DFT results

N on O's site in amorphous Ga-Zn oxide (Ga:Zn = 1:2), charge +1, as N bonded to an O, with O bonded to Ga at 2.03 Å, Zn at 2.04 Å, Zn at 2.22 Å, and N bonded to Ga at 1.98 Å, Ga at 2.00 Å, Zn at 2.09 Å
functional: r2SCAN
remark: a learned potential made the glass
O-N bond length: 1.514 Å
highest harmonic wavenumber of the defect's atoms, with the host held: 784 cm-1
Bader charge of that O: -0.90 e
Bader charge of that N: -0.90 e